[DFT-PBEsol] Pb2LaNbS2O4 in Pmm2 (remark: doubtful: the cell and its end members may not have kept one structure): Pb2LaNbO6–Pb2LaNbS6 mixing energy (Pmm2 endmembers as reference) = 136.8 meV atom⁻¹